Calculated properties

* monoclinic HfO2, Li_Hf, spin-polarized, total moment 1 μB at charge state -2 and 0 μB at charge state -3: r²SCAN (remark: one charge is never the lowest (negative U)) ΔQ in the one-dimensional configuration coordinate diagram (-2/-3) 2.69 amu^½ Å, maximum atomic displacement between charge states -2 and -3 0.20 angstrom